First-principles data

Formula	Symmetry	System	Method	Remark	Result
GaInO$_{4}$Zn	P2/m, no. 10	W$_{\mathrm{In}}$ center, ordered cation arrangement, at the In site with 6 O nearest neighbours, mean distance 2.19 Å, net magnetization 1 μB in charge state +2 and 2 μB in charge state +1	r²SCAN	one charge would lose its carrier to a band; such barriers missed their lab check, and real ones can be far lower	classical hole-capture energy barrier from the crossing of the configuration-coordinate curves, initial charge +1 0.31 eV
hexagonal GaN	-	K$_{\mathrm{Ga}}$ center, total spin moment of 1 μB in the -1 charge state and 0 μB in the -2 charge state	DD-r2SCAN	such barriers missed their lab check, and real ones can be far lower	classical electron capture barrier at charge -1 from the configuration coordinate diagram 0.36 eV; electron capture barrier from Marcus theory (initial charge state -1) 0.43 eV; activation barrier for capture of a hole at charge -2, Marcus model 0.50 eV
β-Si3N4	P63/m	Rh on Si's site, net spin 0 μB at charge +1 and 1 μB at charge 0	DD-r2SCAN	such barriers missed their lab check, and real ones can be far lower	classical hole-capture energy barrier from the crossing of the configuration-coordinate curves, initial charge 0 0.27 eV; activation barrier for capture of a hole at charge 0, Marcus model 0.21 eV
monoclinic HfO$_{2}$	-	Ag$_{\mathrm{i}}$ center, total spin moment of 1 μB in the 0 charge state and 0 μB in the -1 charge state	r²SCAN	one charge is never the lowest (negative U); such barriers missed their lab check, and real ones can be far lower	classical electron capture barrier at charge 0 from the configuration coordinate diagram 0.01 eV; electron capture barrier from Marcus theory (initial charge state 0) 0.03 eV
ordered Hf$_{0.5}$Zr$_{0.5}$O$_{2}$	Pc, no. 7	Co$_{\mathrm{Hf}}$ center, spin state with total moment 2 μB for defect charge +1 and 3 μB for defect charge 0, metastable form of the defect at charge 0	HISS	the same atoms are lower as another defect; a lower electronic state was found; the host also self-traps holes; from an extrapolated curve; such barriers missed their lab check, and real ones can be far lower	classical hole-capture energy barrier from the crossing of the configuration-coordinate curves, initial charge 0 0.00 eV
C	Fd-3m	Ni on C's site, net spin 0 μB at charge +2 and 1 μB at charge +1	HSE	such barriers missed their lab check, and real ones can be far lower	classical hole-capture energy barrier from the crossing of the configuration-coordinate curves, initial charge +1 0.00 eV; activation barrier for capture of a hole at charge +1, Marcus model 0.00 eV
4H-CSi	-	W$_{\mathrm{Si}}$ center, quasi-cubic Si site, spin moment 0 μB in charge state +2 and 1 μB in charge state +1	DD-r2SCAN	such barriers missed their lab check, and real ones can be far lower	classical hole-capture energy barrier from the crossing of the configuration-coordinate curves, initial charge +1 0.46 eV; activation barrier for capture of a hole at charge +1, Marcus model 0.46 eV
diamond cubic Si	-	Se$_{\mathrm{Si}}$ center, total spin moment of 0 μB in the +2 charge state and 1 μB in the +1 charge state	r²SCAN	such barriers missed their lab check, and real ones can be far lower	classical hole-capture energy barrier from the crossing of the configuration-coordinate curves, initial charge +1 0.33 eV; activation barrier for capture of a hole at charge +1, Marcus model 0.32 eV
monoclinic ZrO2	P21/c	In on Zr's site, net spin 2 μB at charge +1 and 1 μB at charge 0	DD-r2SCAN	the same atoms are lower as another defect; the host also self-traps holes; from an extrapolated curve; such barriers missed their lab check, and real ones can be far lower	classical hole-capture energy barrier from the crossing of the configuration-coordinate curves, initial charge 0 0.02 eV; activation barrier for capture of a hole at charge 0, Marcus model 0.02 eV
Si2N2O	Cmc21	vacancy of N, net spin 0 μB at charge -1 and 1 μB at charge -2	r²SCAN	such barriers missed their lab check, and real ones can be far lower	classical electron capture barrier at charge -1 from the configuration coordinate diagram 0.12 eV; electron capture barrier from Marcus theory (initial charge state -1) 0.12 eV
α-Al$_{2}$O$_{3}$	-	Ir$_{\mathrm{Al}}$ center, total spin moment of 1 μB in the -3 charge state and 0 μB in the -4 charge state	DD-r2SCAN	one charge is never the lowest (negative U); an unsure charge correction; one vibration describes it poorly; such barriers missed their lab check, and real ones can be far lower	classical electron capture barrier at charge -3 from the configuration coordinate diagram 0.17 eV; electron capture barrier from Marcus theory (initial charge state -3) 0.03 eV
α-Ge	-	Re$_{\mathrm{Ge}}$ center, total spin moment of 1 μB in the 0 charge state and 0 μB in the -1 charge state	HSE	such barriers missed their lab check, and real ones can be far lower	classical electron capture barrier at charge 0 from the configuration coordinate diagram 1.70 eV; electron capture barrier from Marcus theory (initial charge state 0) 1.98 eV; activation barrier for capture of a hole at charge -1, Marcus model 0.02 eV
wurtzite AlN	P63mc	Be on Al's site next to a vacancy of Al, net spin 1 μB at charge +1 and 0 μB at charge 0, in a metastable form at charge +1	DD-r2SCAN	the same atoms are lower as another defect; may be a broken-symmetry spin state; the spin is unsure; the carrier changes its orbital on the way; from an extrapolated curve; such barriers missed their lab check, and real ones can be far lower	classical hole-capture energy barrier from the crossing of the configuration-coordinate curves, initial charge 0 0.00 eV
alpha-quartz O$_{2}$Si	P3$_{2}$21, no. 154	Ir$_{\mathrm{Si}}$ center, total spin moment of 2 μB in the -3 charge state and 1 μB in the -4 charge state	r²SCAN	the spin is unsure; an unsure charge correction; such barriers missed their lab check, and real ones can be far lower	classical electron capture barrier at charge -3 from the configuration coordinate diagram 0.23 eV; electron capture barrier from Marcus theory (initial charge state -3) 0.22 eV
CuAu-type In$_{0.5}$Ga$_{0.5}$As	-	Pt$_{\mathrm{Ga}}$ center, total spin moment of 1 μB in the 0 charge state and 0 μB in the -1 charge state	HISS	such barriers missed their lab check, and real ones can be far lower	classical electron capture barrier at charge 0 from the configuration coordinate diagram 0.09 eV; electron capture barrier from Marcus theory (initial charge state 0) 0.04 eV; activation barrier for capture of a hole at charge -1, Marcus model 0.22 eV
monoclinic Ga$_{2}$O$_{3}$	-	Mn$_{\mathrm{Ga}}$ center, Ga sublattice position coordinated by 6 O atoms, mean separation 2.00 Å, total spin magnetization 4 μB (charge state 0), 5 μB (charge state -1)	DD-r2SCAN	the host also self-traps holes; from an extrapolated curve; such barriers missed their lab check, and real ones can be far lower	classical hole-capture energy barrier from the crossing of the configuration-coordinate curves, initial charge -1 1.02 eV